First-principles data

DFT-PBEsol run on Pt-Sn compound Pt5Sn (space group C2/m, #12), (100) slab, film 16.7 angstroms in thickness finished: surface energy = 2.03 J/m²
SCAN+rVV10 run on K4Pd2Te3Se (space group Cm, #8) finished: calculated band gap = 1.08 eV
optPBE-vdW run on Cs3SO4F (space group P-43m, #215), neutral point defect H_i, simulation box of 36 atoms (remark: doubtful: differences from other cells or methods may come from unequal k-meshes, smearings or other settings) finished: largest spin moment on one atom = 0.362 μB
PET-OMat-S (machine-learned potential) run on Sc3NiAl3Si2 (space group P-62m) finished: shear modulus (Hill average) = 69.93 GPa, Young's modulus (Hill average) = 170.7 GPa, elastic constant C11 = 179.7 GPa, elastic constant C12 = 58.11 GPa, elastic constant C13 = 66.05 GPa, elastic constant C33 = 177.7 GPa
DFT-HSE06 run on La-Ta-Ru compound LaTa2Ru3 (space group P4/mmm, #123), (110) slab, film 8.9 angstroms in thickness finished: density of states within about 0.2 eV of the Fermi level = 0.710 states/eV per atom
DFT-r2SCAN run on TaTi2O6 (space group P-31m), (11-20) surface, 7.4 Å film finished: mean distance to the nearest neighbour = 1.902 Å, distance between the film's outermost nuclei = 7.048 Å, shortest distance between two atoms = 1.836 Å
r2SCAN+SOC run on Mg2Pb2Se3Te (space group P1, #1) finished: calculated band gap = 0.88 eV
DFT-PBEsol run on AgSbS2 (space group P2/c, #13) finished: shear modulus (Hill average) = 16.43 GPa, Young's modulus (Hill average) = 44.50 GPa, Poisson's ratio (Hill average) = 0.354, longitudinal speed of sound in a polycrystal = 3.523 km/s, transverse speed of sound in a polycrystal = 1.673 km/s, elastic Debye temperature = 203.8 K
DFT (LDA) run on NiAs-type AuSn finished: density of states within about 0.4 eV of the Fermi level = 0.326 states/eV per atom
DFT-r2SCAN run on calcium hafnium sulfide Ca6HfS8 (space group Fm-3m, #225) finished: shear modulus (Hill average) = 37.86 GPa, Young's modulus (Hill average) = 92.51 GPa, elastic constant C11 = 119.3 GPa, elastic constant C12 = 23.41 GPa, elastic constant C44 = 32.30 GPa, Poisson's ratio (Hill average) = 0.222
r2SCAN+D3(BJ) run on Rh-Pt-Zn compound RhPt2Zn4 (space group I4/mmm, #139) finished: density of states within about 0.4 eV of the Fermi level = 0.265 states/eV per atom
DFT-HSE06 run on scandium copper selenide Sc2CuSe (space group Cmcm, #63), (001) slab, film 11.6 angstroms in thickness finished: calculated band gap = 0.00 eV
r2SCAN+D3(BJ) run on 1T-VSe2, point defect S_Se, 1 out of 18 (remark: doubtful: the cells may differ in a second way, such as a distortion that only some of them made, so their differences needn't come from the stated change) finished: lattice constant c = 6.028 Å, change in volume per atom = -0.560 %
DFT-PBEsol run on Fe-Pd-Cu-Ag compound Fe2Pd6CuAg (space group Cm, #8) finished: net magnetic moment = 0.74 μB per atom
HISS run on FrNa2SbS4 (space group I-42m, #121), (100) slab, film 3.7 angstroms in thickness finished: calculated band gap = 3.67 eV
DFT-HSE06 run on ordered InAs0.2Sb0.8 (space group I-4, #82), (100) slab, film 10.2 angstroms in thickness (remark: doubtful: the cells may differ in a second way, such as a distortion that only some of them made, so their differences needn't come from the stated change) finished: electron affinity = 3.80 eV